First-principles data

| Crystal | Symmetry | Theory | Remark | me* [mₑ] |
|---|---|---|---|---|
| rhombohedral Ba3WO6 | R-3, No. 148 | r2SCAN meta-GGA | - | 1.02 |
| rhombohedral ordered LiSn0.5Ge0.5Br3 | R3, No. 146 | r2SCAN meta-GGA | doubtful: this method may have relaxed the cell to another structure than the given one | 1.01 |